DFT results

Formula	Symmetry	System	Method	Quadrupole coupling eQVzz/h of ¹⁴N [MHz]	Net spin on the atom (in its Voronoi cell) [electrons]
h-BN	P63/mmc	N on B's site next to a vacancy of B, at the measured lattice, charge +1, spin 1, about C2v symmetry, nucleus: N with 3 B at 1.42 to 1.44 Å, 2.91 Å from the atom with the most spin, mean of 2 alike	r2SCAN on HSE06 geometries	-0.18	0.026
2H-aluminum nitride	-	substitutional Si on the Al site next to substitutional Be on the Al site (Si_Al–Be_Al), charge +1, spin 1/2, about Cs symmetry, nucleus: N with 4 Al at 1.89 Å, 2.89 Å from the atom with the most spin	r2SCAN on HSE06 geometries	0.23	0.050